a 5-atom Ni cluster on Al(111), lowest flat-lying form by r2SCAN+rVV10 => shortest Ni-Ni distance within the cluster 2.41 Å, shortest distance to a surface Al atom 2.23 Å, net Hirshfeld spin moment on the cluster 0.0 μB, adhesion energy against the free cluster frozen in this shape (positive if bound) 12.49 eV
nickel cluster (n = 2) on a monolayer MoSe2 support, lowest flat-lying form by r2SCAN+rVV10 => shortest Ni-Ni distance within the cluster 2.32 Å, shortest distance to a surface Se atom 2.13 Å, net Bader charge on the cluster 0.27 e, net Hirshfeld spin moment on the cluster 0.0 μB, adhesion energy against the free cluster frozen in this shape (positive if bound) 3.63 eV
Ni_2 on TiN(111) with the next N plane completely substituted by O, lowest heaped or upright form by r2SCAN+rVV10 (remark: an idealized termination) => shortest Ni-Ni distance within the cluster 2.20 Å, shortest distance to a surface O atom 2.05 Å, net Bader charge on the cluster 0.76 e, net Hirshfeld spin moment on the cluster 2.9 μB, adhesion energy against the free cluster frozen in this shape (positive if bound) 2.44 eV
Ag(111)-supported Ni2 cluster, lowest flat-lying form by r2SCAN+rVV10 => shortest Ni-Ni distance within the cluster 2.18 Å, shortest distance to a surface Ag atom 2.51 Å, net Bader charge on the cluster 0.15 e, net Hirshfeld spin moment on the cluster 2.0 μB, adhesion energy against the free cluster frozen in this shape (positive if bound) 3.69 eV